formula & system & theory & remark & lattice thermal conductivity at 300 K (1e21 defects/cm³) [W/(m K)] \\
\hline
3C-SiC & Nb$_\text{Si}$ defect, q = +1, no scattering by free electrons or holes & r2SCAN + T-matrix and Boltzmann transport & this method missed its lab check on dopants that give free carriers; the defect's scattering is probably a little low; may not be converged in the phonon mesh; rough, as it's largely extrapolated to long waves & 78.7 \\